DFT results

Task: estimate the DFT (r2SCAN) result for AtCa2N (#166) (for T = 300 K).
Answer: lattice thermal conductivity within one 100 nm grain (a) 3.0 W/(m K), lattice thermal conductivity within one 100 nm grain (b) 3.0 W/(m K) and lattice thermal conductivity within one 100 nm grain (c) 1.1 W/(m K)

Q: What does r2SCAN+rVV10 give for ordered Hg0.5Zn0.5Te (#31)?
A: The vibrational free energy (50 K) is 17 meV/atom, the vibrational free energy (100 K) is 8 meV/atom, the vibrational free energy (200 K) is -25 meV/atom, the vibrational free energy (298 K) is -69 meV/atom, the vibrational free energy (600 K) is -248 meV/atom and the vibrational free energy (1000 K) is -546 meV/atom.

Q: What does hybrid DFT (HSE06) give for the Ca 2p3/2 core level of scheelite-type CaMoO4 (I41/a)?
A: The binding energy from the valence band top is 342.81 eV.

Q: What does r2SCAN+rVV10 give for Cu2MoSe4 (#111) (for T = 600 K)?
A: The lattice thermal conductivity within one 100 nm grain (a) is 2.4 W/(m K), the lattice thermal conductivity within one 100 nm grain (b) is 2.4 W/(m K) and the lattice thermal conductivity within one 100 nm grain (c) is 0.42 W/(m K).

Q: What does r2SCAN + SOC give for n-type carriers in Br4I2PdRb2 (#139) (remark: The undoped crystal's own electrons and holes change the coefficient by 10 μV/K or more up to 10¹⁹ per cm³ at 600 K and up to 10¹⁹ at 900 K, and the second set's often at heavier doping and lower temperature too. Those values hang on the gap, and on giving electrons and holes the same relaxation time. r2SCAN usually makes a gap too narrow. HSE06 gives these bands a gap of 0.85 eV)?
A: The highest power factor over relaxation time (300 K) is 13 ×10¹⁰ W/(m K² s), the highest power factor over relaxation time (600 K) is 37 ×10¹⁰ W/(m K² s) and the highest power factor over relaxation time (900 K) is 59 ×10¹⁰ W/(m K² s).

Task: estimate the DFT (r2SCAN) result for BeIn2S4 (#121) (for T = 300 K).
Answer: median free path (heat carriers) 210 nm, median speed (heat carriers) 2.6 km/s and median lifetime (heat carriers) 71 ps

Task: estimate the HSE06 + SOC result for n-type carriers in B4Ir4La (#86).
Answer: Seebeck coefficient at 600 K (doping 1e+18 per cm³) 8 μV/K, Seebeck coefficient at 600 K (doping 1e+19 per cm³) 8 μV/K, Seebeck coefficient at 600 K (doping 1e+20 per cm³) 9 μV/K and Seebeck coefficient at 600 K (doping 1e+21 per cm³) 11 μV/K

Task: estimate the DFT (r2SCAN) result for IrSbTe (P213).
Answer: strongest Raman line 183 cm-1, strongest Raman line percent of area 81, strongest Raman line efficiency 11000 ×10⁻⁹ per cm per sr, total Raman efficiency 13000 ×10⁻⁹ per cm per sr and mean electronic permittivity 17.83

Q: What does r2SCAN+rVV10 give for AgSSrTe2Y (#63) (for T = 300 K)?
A: The median free path (heat carriers) is 24 nm, the median speed (heat carriers) is 2.0 km/s and the median lifetime (heat carriers) is 12 ps.

Task: estimate the DFT (r2SCAN) result for ordered Sr0.5Ca0.5O2 (#5) (remark: signs depend on the cell's orientation).
Answer: piezoelectric strain coefficient (d14) -0.2 pC/N, piezoelectric strain coefficient (d16) -1.8 pC/N, piezoelectric strain coefficient (d21) -0.4 pC/N, piezoelectric strain coefficient (d22) -0.5 pC/N, piezoelectric strain coefficient (d23) 0.0 pC/N and piezoelectric strain coefficient (d25) -0.2 pC/N

Task: estimate the r2SCAN + SOC result for holes in Bi2Ti4O11 (C2/c).
Answer: Seebeck coefficient at 900 K (doping 1e+18 per cm³) 749 μV/K, Seebeck coefficient at 900 K (doping 1e+19 per cm³) 551 μV/K, Seebeck coefficient at 900 K (doping 1e+20 per cm³) 353 μV/K and Seebeck coefficient at 900 K (doping 1e+21 per cm³) 163 μV/K

Q: What does r2SCAN + SOC give for n-type carriers in Ca4N4Ti (#2)?
A: The highest power factor over relaxation time (300 K) is 3.1 ×10¹⁰ W/(m K² s), the highest power factor over relaxation time (600 K) is 8.4 ×10¹⁰ W/(m K² s) and the highest power factor over relaxation time (900 K) is 15 ×10¹⁰ W/(m K² s).

Q: What does r2SCAN+U and HSE06 give for vanadium(IV) oxide (#1) (remark: signs depend on the cell's orientation)?
A: The piezoelectric strain coefficient (d21) is 1.0 pC/N, the piezoelectric strain coefficient (d22) is -2.5 pC/N, the piezoelectric strain coefficient (d23) is 3.3 pC/N, the piezoelectric strain coefficient (d24) is 0.6 pC/N, the piezoelectric strain coefficient (d25) is 1.5 pC/N and the piezoelectric strain coefficient (d26) is -9.6 pC/N.

Q: What does DFT (r2SCAN) give for BaLaNO (#29)?
A: The highest phonon frequency is 525 cm-1, the highest longitudinal phonon frequency at gamma is 525 cm-1, the mean phonon frequency is 208 cm-1, the Debye temperature of the mean phonon frequency is 400 K, the widest phonon gap is 0 cm-1 and the zero point energy is 38.8 meV/atom.

Q: What does r2SCAN+rVV10 give for Ba2GeTe4 (Ama2)?
A: The nearest neighbours (Ge–Te) is 2.60 Å and the nearest neighbours (Ba–Te) is 3.37 Å.

Task: estimate the r2SCAN+rVV10 and r2SCAN result for Br10PdY6 (#2).
Answer: mean longitudinal polar phonon 22 meV

Task: estimate the r2SCAN+rVV10 result for Au3F8 (#14).
Answer: rms displacement at 298 K (Au, a) 0.119 Å, rms displacement at 298 K (Au, b) 0.105 Å, rms displacement at 298 K (Au, c) 0.119 Å, rms displacement at 298 K (F, a) 0.156 Å, rms displacement at 298 K (F, b) 0.138 Å and rms displacement at 298 K (F, c) 0.156 Å

Q: What does hybrid DFT (HSE06) give for B7Cr3FO13 (#219)?
A: The electronic permittivity is 2.95, the refractive index is 1.72, the birefringence is 0.000, the reflectance below the gap is 0.070 and the electronic polarisability is 20.7 Å³ per formula unit.

Q: What does DFT (r2SCAN) give for Ge3La4S12 (#161)?
A: The powder d is 5.95 pm/V, the largest d with pump and harmonic polarised alike is 9.08 pm/V and the Miller ratio is 0.037 pm/V.

Q: What does r2SCAN + SOC give for Bi2ClO4Pr (#123)?
A: The undoped Seebeck coefficient (a, 900 K) is -576 μV/K and the undoped Seebeck coefficient (c, 900 K) is -582 μV/K.

Q: What does DFT (r2SCAN) give for Cr2MoSi6 (#21)?
A: The isochoric specific heat at 298 K is 0.500 J/(g K).

Q: What does HSE06 + SOC give for holes in the valence band of I2O15S4 (#1) (remark: The holes are so heavy that they may hop rather than move in bands, which the calculation assumes)?
A: The Seebeck coefficient at 600 K (doping 1e+18 per cm³) is 714 μV/K, the Seebeck coefficient at 600 K (doping 1e+19 per cm³) is 515 μV/K, the Seebeck coefficient at 600 K (doping 1e+20 per cm³) is 317 μV/K and the Seebeck coefficient at 600 K (doping 1e+21 per cm³) is 119 μV/K.

Q: What does HSE06 + SOC give for n-type carriers in Ag3AsSe4 (#121)?
A: The highest power factor over relaxation time (300 K) is 3.9 ×10¹⁰ W/(m K² s), the highest power factor over relaxation time (600 K) is 13 ×10¹⁰ W/(m K² s) and the highest power factor over relaxation time (900 K) is 23 ×10¹⁰ W/(m K² s).

Task: estimate the DFT (r2SCAN) result for Y2MnScS6 (P21/c) (remark: without LO-TO splitting).
Answer: highest zone-center phonon 343 cm-1